Compound & System & Method & Remark & Result \\
\hline
reaction of AlH$_{2}$Cl with H$_{2}$ to form AlH$_{3}$ and HCl in the gas phase & - & ωB97M-V//ωB97X-D3(BJ) & - & ΔH$_{r}$(T = 298 K) 150.8 kJ mol⁻¹; Δ$_{r}$G(100 °C, 1 bar) 147.0 kJ mol⁻¹; Δ$_{r}$G(200 °C, 1 bar) 146.2 kJ mol⁻¹; Δ$_{r}$G(300 °C, 1 bar) 145.6 kJ mol⁻¹; Δ$_{r}$G(400 °C, 1 bar) 145.2 kJ mol⁻¹ \\
gas-phase oxidative addition of CH$_{3}$CH$_{2}$I at the rhodium complex Rh(acac)(cod) to form Rh(C$_{2}$H$_{5}$)(acac)(cod)I & acac: acetylacetonate, cod: 1,5-cyclooctadiene & PW6B95-D3(BJ)//ωB97X-D3(BJ) & the same calculation in ωB97M-V missed its lab check on transition metals' reaction enthalpies & ΔH$_{r}$(T = 298 K) 5.3 kJ mol⁻¹ \\